Task: estimate the r2SCAN+rVV10 result for nitrogen-doped TiO$_2$ anatase with interstitial hydrogen (1 N in place of O and 1 H_int in 16 formula units) (most stable of the arrangements considered, mechanically free, symmetry Pm) (remark: not checked against measurements).
Answer: average length of the bonds to hydrogen 1.026 angstrom, smallest nearest-neighbor distance around H 1.026 angstrom and CN_eff(H) 1